Simulation summary

Pt3In5Sn [C2/c]
functional: DFT-r2SCAN
shortest Pt–Sn distance: 2.74 angstrom
shortest Pt–In distance: 2.76 angstrom